Computed values

[harmonic transition-state theory on r2SCAN+rVV10//rev-vdW-DF2] surface reaction HCOOH* → HCO* + OH* on the (10-15) facet of Ru precovered with 1.8 acac nm⁻², 1.69 nm² cell, acac: acetylacetonate (remark: the same calculation in rev-vdW-DF2 missed its lab check on clean surfaces' barriers): log10 of the forward rate constant in s⁻¹ at 200 °C = 9.1, log10 of the forward rate constant in s⁻¹ at 300 °C = 9.9, log10 of the forward rate constant in s⁻¹ at 400 °C = 10.5, log₁₀(k_−1/s⁻¹), reverse step, per site with θ = 1 for each reacting adsorbate, T = 300 °C = 0.0